DFT results

We ran a collision-limit estimate on ωB97M-V//PBE0-D3(BJ) on the gas-phase reaction LaCp2H → LaCp2 + H (remark: not checked against measurements) and found that its log10 of an upper bound on the high-pressure rate constant in s⁻¹ at 200 °C is -17.3, its log10 of an upper bound on the high-pressure rate constant in s⁻¹ at 300 °C is -11.6 and its log10 of an upper bound on the high-pressure rate constant in s⁻¹ at 400 °C is -7.5.
When the gas-phase reaction [YI3]2 → 2 YI3 is calculated with a collision-limit estimate on PBE0-D3(BJ) (remark: not checked against measurements), the log10 of an upper bound on the high-pressure rate constant in s⁻¹ at 200 °C is -3.3, the log10 of an upper bound on the high-pressure rate constant in s⁻¹ at 300 °C is 0.6 and the log10 of an upper bound on the high-pressure rate constant in s⁻¹ at 400 °C is 3.4.